{"formula": "isolated silver adatom on the (111) surface of rhodium subjected to 1.5% tensile biaxial strain", "xc": "DFT-PBEsol", "d_TS(ad–Rh), shortest, lowest-barrier hop [angstrom]": 2.61, "h_TS of the easiest hop (zero at the clean surface's outermost atom) [angstrom]": 2.18, "net Bader charge at the saddle point of the lowest-energy hopping path [e]": 0.12, "adatom spin moment magnitude (Hirshfeld) at the lowest-barrier hopping saddle point [μ_B]": 0.00}